DFT results

Compound	System	Functional	Remark	a_iso(²⁷Al) [MHz]	Axial part b of the aluminum-27 hyperfine interaction (A∥ = A_iso + 2b) [MHz]
alpha-Al2O3	Ga_Al-v_Al pair, charge -1, spin 1, about C1 symmetry, nucleus: Al with 6 O at 1.83 to 1.96 Å, 8.25 Å from the atom with the most spin	PBEsol on HSE06 geometries	the isotropic part lacks core polarization	-9.69	0.47
AlN	Li_Al-Y_Al pair, charge -1, spin 1/2, about Cs symmetry, nucleus: Al with 4 N at 1.87 to 1.90 Å, 3.09 Å from the atom with the most spin	r2SCAN on HSE06 geometries	the isotropic part lacks core polarization	3.41	0.35